First-principles data

[HSE12s] Ru2CuAl9 intermetallic [No. 164]: cell volume per atom = 14.3 Å³/atom
[DFT-r2SCAN] Pb7S2Se2Te3 [No. 166] (remark: doubtful): CBM effective mass = 0.16 m_0
[DFT-HSE06] MnBa2TeO6 [No. 225] (remark: not the ground state): theoretical band gap Eg = 2.31 eV
[DFT-r2SCAN] Y2Rh3Cu [R-3m]: N(E) within ~0.2 eV of EF = 0.721 states/eV per atom, ħω_p (directional average) = 4.038 eV, intraband plasma frequency ωp (E ∥ ab) = 4.026 eV, intraband plasma energy for polarisation parallel to the c axis = 4.062 eV, orientationally averaged ρλ figure of merit = 12.18 10⁻¹⁶ Ω m², ρλ figure of merit for basal-plane transport = 12.11 10⁻¹⁶ Ω m²